Calculated properties

Within rev-vdW-DF2, the vaporization of solid Dy(C$_{5}$H$_{5}$)$_{2}$Cl to Dy(C$_{5}$H$_{5}$)$_{2}$Cl(g) (chain structure, space group P212121, 4 formula units per primitive cell) (remark: this method missed its lab check on differences between like compounds; probably too high, as the crystal has no thermal expansion or disorder; a very soft mode may overstate the entropy and pressure) is found to have a ΔS$_{sub}$(298 K, 1 bar) of 226 J/(mol K). the sublimation 1/2 In2(C4H7O3)2(Me)4(s) → InC6H13O3(g) (C4H7O3 has SMILES COC(=O)C(C)[O-]) (molecular crystal, space group P1, 1 formula unit per primitive cell) was studied in rev-vdW-DF2 (remark: this method missed its lab check on differences between like compounds; probably too high, as the crystal has no thermal expansion or disorder; a very soft mode may overstate the entropy and pressure), where its ΔS$_{sub}$(298 K, 1 bar) equals 223 J/(mol K). Within rev-vdW-DF2, the sublimation 2 CdBr2(s) → Cd2Br4(g) (layered structure, space group P63mc, 2 formula units per primitive cell) (remark: this method missed its lab check on differences between like compounds; probably too high, as the crystal has no thermal expansion or disorder) is found to have a ΔS$_{sub}$(298 K, 1 bar) of 231 J/(mol K). Within rev-vdW-DF2, the sublimation Ti2(thd)2(OiPr)6(s) → Ti2(thd)2(OiPr)6(g) (molecular crystal, space group P-1, 1 formula unit per primitive cell, hypothetical packing copied from the Hf analogue, an ordered model of a disordered crystal) (remark: this method missed its lab check on differences between like compounds; probably too high, as the crystal has no thermal expansion or disorder; a very soft mode may overstate the entropy and pressure) is found to have a ΔS$_{sub}$(298 K, 1 bar) of 306 J/(mol K).